DFT results

compound & space group & case & theory & result \\
\hline
TaSiC2 & P3m1 & -1% biaxial strain in the (0001) plane & DFT-PBE & cell volume per atom 12 Å³/atom \\
Ti5C2N3 & R-3m & +2% biaxial strain in the (0001) plane & DFT-PBEsol & calculated energy band gap 0.0 eV \\